Computed values

formula & symmetry & theory & theoretical band gap [eV] & measured \\
\hline
Si & - & PBEsol0 & 1.76 & band gap 1.1 eV (crystalline) \\
monoclinic Mg$_{2}$C$_{2}$O$_{3}$Se$_{3}$ & C2 & r2SCAN & 2.44 & - \\